Simulation summary

## the reaction AlHBr* → AlH* + Br* on Al-terminated D023-ZrAl3(110)
optB88-vdW//rev-vdW-DF2 results
remark: the same calculation in rev-vdW-DF2 missed its lab check
activation energy from the adsorbed reactant: 0.16 eV

## α-cristobalite SiO2(101) with 4.9 single silanols per nm², N atom (in CH6AlN2; bonded to H, N and Al; accepting an H bond from O) of the adsorbed product of the step O-AlMe2* + N2H4 → O-AlMe(NHNH2)* + CH4 (earlier: AlMe3 monomer binds at O-H and loses Me as CH4), coverage 0.61 per nm²
r2SCAN on r2SCAN+rVV10 geometries results
remark: the product may have lower forms
ground-state Bader charge of N: -1.07 e
final-state Bader charge of N, including the core-hole charge: -0.97 e
number of electrons gained by the adsorbate on core-hole formation from Bader analysis, which overestimates the charge transfer: 0.17

## clean Pt(111), reaction W(CO)5* → W(CO)4* + CO* (further dissociation; following W(CO)6 → W(CO)5* + CO*; the grafted W is bonded to four Pt of the surface), cell cross-section 1.07 nm² parallel to the surface
transition-state theory on rev-vdW-DF2//r2SCAN+rVV10 results
remark: not checked against measurements; its electronic state is in doubt
log k (base 10, s⁻¹), 100 °C: 9.8
log k (base 10, s⁻¹), 200 °C: 10.5
log k (base 10, s⁻¹), 300 °C: 10.9
log k (base 10, s⁻¹), 400 °C: 11.2

## amorphous In-Ga-Zn oxide (In:Ga:Zn = 2:1:2), O atom (of those within 4 Å) whose 1s level changes most at an O vacancy (charge 0)
r2SCAN with half a core hole results
remark: such values missed their lab check; a learned potential made the glass; some sites may ionize in a larger cell; some sites include a lasting rearrangement of the glass
O K-edge XANES onset shift vs. the same atom without the defect (max of 27 sites): 0.42 eV
O K-edge NEXAFS onset shift scatter (1σ, N = 27 sites): 0.41 eV
mean change in the O K-edge absorption threshold of each atom on introducing the defect, over the 5 O atoms bonded to 2 In, 1 Ga and 1 Zn: -0.34 eV
shift in the O K-edge absorption threshold from that of the same atom with no defect, average of the 3 sites with bonds to 1 indium and 2 gallium atoms: -0.26 eV

## a bilayer of ZrSSe (Se-Zr-S from the bottom) on PtSe2 with its upper layer shifted 1/6 of the cell's long diagonal from AbC CbA stacking, sites lettered from the bottom, anions in capitals, strained to a common lattice, AbC AcB is at 1/3
r2SCAN+rVV10 results
remark: not checked against measurements
stacking energy with respect to AbC AcB: 43.64 meV per unit cell
d$_{int}$ (distance between the layers' facing atomic planes): 3.488 Å
potential step ΔV (upper minus lower vacuum): -23.7 mV

## isolated slab with 5 metal-atom layers built from bulk antipolar Pbca HfO$_{2}$ in the (211) orientation, 4 oxygen per 89 Å² of each face exchanged for 2 fluorine apiece, indices for lattice parameters 10.0, 5.2 and 5.0 Å
r2SCAN+rVV10 results
remark: not checked against measurements
average metal–oxygen bond distance for surface O bonded to 3 cations: 2.12 Å
average q$_{Bader}$ of surface O bound to 3 cations: -1.29 e
average metal–oxygen bond distance for surface O bonded to 4 cations: 2.17 Å
average q$_{Bader}$ of surface O bound to 4 cations: -1.33 e

## aqueous cleavage of the Si-O bond of SiF-O at a corner of the cube Si8O12, whose other corners bear H (a cluster model of SiO2) by HF with H3O⁺, microsolvated by 3 additional H2O, c(preassociated etchant) = 1 mol/L, associative path
ωB97M-V/C-PCM//B3LYP-D4 results
remark: this method missed its lab check
free energy of activation ΔG$_{act}$ (25 °C, max. rise from reactants or any prior minimum): 89.0 kJ/mol
base-10 logarithm of the per-bond Eyring rate in s⁻¹ at 25 °C and a pre-associated etchant concentration of 1 mol L⁻¹: -2.8

## Si0.5Ge0.5(100)-(2×1), with one H on each dimer atom, etch step (*Ge)(*Si)GeF2 + HF(g) + H2O(g) → (*Si)GeF3 + *GeH + H2O(g) (HF breaking the Ge-Ge back bond, with H2O as the proton's relay; once the site has reacted with 1 HF), at the Ge that starts bonded to F at 1.75, F at 1.77, Si at 2.39 and Ge at 2.42 Å, whose 2.42 Å bond breaks, 1.22 nm² cell
RPBE//r2SCAN+rVV10 results
remark: r2SCAN+rVV10 missed its lab check on barriers; one random arrangement of the alloy
E$_{act}$ (adsorbed reactants → TS): 1.91 eV
TS energy relative to isolated reactants: 1.59 eV
ΔE‡_rev (adsorbed products → TS): 1.22 eV